Computed values

DFT-PBE run on hcp Tc (#194), (0001) facet, 8.8 Å thick film finished: surface energy γ = 2.17 J/m2
DFT-PBEsol run on rhombohedral CsGeCl3 (R3m), (11-20) surface, 11.6 Å film (remark: doubtful: it includes the strain energy of another functional's geometry) finished: surface energy γ = 0.09 J/m2
DFT-r2SCAN run on TiNbO4 (Cmmm), (010) surface, 13.4 Å film finished: surface energy γ = 0.64 J/m2
DFT-PBEsol run on ZnMg₂ (#12), (001) facet, 21.3 Å thick film finished: surface energy γ = 0.83 J/m2
DFT-PBEsol run on delafossite RhCuO₂, (112̄0) facet, 6.1 Å thick film finished: surface energy γ = 1.36 J/m2
DFT-PBE run on monoclinic InGaO3 (C2/m), (100) surface, 6.5 Å film finished: surface energy γ = 0.37 J/m2
PET-OMat-S (machine-learned potential) run on rock-salt SnTe (Fm-3m), (001) surface, 12.6 Å film finished: surface energy γ = 0.11 J/m2
DFT-PBEsol run on Y2O3 (R-3c), (0001) surface, 10.0 Å film finished: surface energy γ = 1.53 J/m2; vs experimental value: Y2O3 (cubic, Ia-3): mean surface energy 1.66 J/m² (surface enthalpy)